Computed values

Task: estimate the r2SCAN result for CoMoNi2Si4W (No. 8).
Answer: average distance from W to its 9 nearest neighbors 2.586 Å and average distance from Mo to its 9 nearest neighbors 2.591 Å